Calculated properties

PbF2 (lead fluoride) (space group R-3m), Bi on the Pb site, 25% Bi-doped, under -3% (111) epitaxial strain / MS2 / net spin moment of the cell: 1 μB / largest spin moment on one atom: 0.409 μB
Ca3PI3 (space group I4132), Se substituting for I, 1 in 12 / LAK / net spin moment of the cell: 1 μB / largest spin moment on one atom: 0.162 μB